Calculated properties

Compound  Symmetry  Functional  Remark  Formation energy from the elements [eV atom⁻¹]
cesium rubidium lithium telluride (CsRbLi<sub>2</sub>Te<sub>2</sub>)  P4mm  r²SCAN+D3(BJ)-ATM  -  -1.27
rubidium rhodium selenide (RbRhSe<sub>2</sub>)  R3m  r2SCAN  -  -0.84
niobium vanadium sulfide (NbV<sub>2</sub>S<sub>6</sub>)  R-3  HSE06  doubtful: it includes the strain energy of another functional's geometry  -1.04
Zr<sub>3</sub>Ti<sub>3</sub>SiAs<sub>2</sub>  P-62m  rSCAN  doubtful: it includes the strain energy of another functional's geometry  -1.07
Ti-Mo-Al compound Ti<sub>3</sub>MoAl<sub>2</sub>  P-3m1  LDA  -  -0.39
AlGaSe3  Cc  r²SCAN+SOC  -  -0.84
MgNbPd6  P4/mmm  PBEsol  -  -0.54
magnesium cadmium sulfide (MgCd<sub>4</sub>S<sub>5</sub>)  R3m  rev-vdW-DF2  doubtful: it includes the strain energy of another functional's geometry  -0.87
La-Ni-Zn compound LaNi<sub>4</sub>Zn  Cmmm  r2SCAN  -  -0.30
CsKS  R-3m  HSE06  -  -1.09
Au-Pt compound AuPt<sub>3</sub>  Pmmm  PBEsol  -  0.05
CaSiN2  I-42d  LDA  -  -1.62
SbTe<sub>2</sub>  C2/m  SevenNet-0+D3(BJ) (machine-learned potential)  -  -0.07
LiYTe2  I41/amd  r2SCAN  -  -1.53
titanium zirconium platinum selenide (TiZrPtSe<sub>6</sub>)  P312  r²SCAN+rVV10  -  -1.04
Ti-Ru compound TiRu<sub>7</sub>  Fm-3m  PBEsol  -  -0.06